Computed values

1. Al2Ti5C3 MAX phase, Zn_Al, 1 in 8: DFT (PBEsol) substitution energy 0.72 eV
2. ScRu3Sn2 intermetallic (P-3m1), (10-10) surface plane, 3.9 Å film: DFT (PBEsol) surface energy per unit area 2.04 J m⁻²
3. zirconium titanium platinum silicide ZrTiPt2Si2 (Pmc21): DFT (PBEsol) Debye temperature (elastic) 423.7 K
4. HfTe2Cl2 (C2/m): rev-vdW-DF2 formation energy per atom -1.17 eV atom⁻¹
5. NiSn4 intermetallic (P4/nbm), (100) surface plane, 12.5 Å film: hybrid DFT (HSE06) calculated energy gap 0.00 eV
6. Y2AsTe (C2/m): DFT (r2SCAN) lattice constant a 7.274 angstrom, unit-cell parameter b 4.199 angstrom, unit cell dimension c 7.474 angstrom, crystallographic density D_x 5.850 g/cc, average nearest-neighbour interatomic distance 2.937 angstrom, average distance from Y to its 6 nearest neighbors 3.006 angstrom
7. In4Al3PAs6 (R3m), neutral As vacancy (site 4 of 6), 42-atom cell: hybrid DFT (HSE06) (remark: doubtful) calculated largest gap near E_F 0.311 eV
8. Al2BP2As (P3m1), V_B^{×}, 54-atom cell: DFT (r2SCAN) total magnetic moment per cell 1 μ_B, largest on-site spin moment 0.093 μ_B